{"compound": "free-standing (100) slab of polar orthorhombic (Pca21) HfO₂ with 6 cation layers", "system": "25 Å² surface cell with 1 × (3 O removed, 2 N substituted in) on each side, polar along [001]", "method": "r2SCAN+rVV10", "remark": "not checked against measurements", "surface energy γ (mean of both faces, relative to the crystal and free NH3 and H2O at 0 K) [J/m^2]": 5.98, "ΔE vs. bulk m-phase (P21/c) and free NH₃ and H₂O at 0 K [meV per cation]": 1616.8, "polymorph energy of the bulk from which the slab was cut, measured from the monoclinic (P21/c) bulk [meV per cation]": 44.8, "energy of the substituted film plus released H₂O minus that of the bare film plus consumed NH₃, per 3 O replaced by 2 N [eV]": 6.300, "absolute difference in E_vac between the top and bottom surfaces [eV]": 0.01, "IP − IP_bare (each from the bulk valence band edge and averaged over both faces) [eV]": -0.18}